DFT results

CuPd(110) deposited on HfO2(210) (polar orthorhombic hafnia type)
functional: r²SCAN+rVV10
remark: this method failed a lab check: a work of adhesion's change between two substrates
work of separation W_sep: 1.42 J/m2
work of adhesion (capped at twice the metal surface energy): 1.42 J/m2
Young's contact angle: 106 deg

rhombohedral As(0001)/corundum-type Mg4Nb2O9(0001)
functional: r²SCAN+rVV10
remark: this method failed a lab check: work of separation
work of separation W_sep: 0.43 J/m2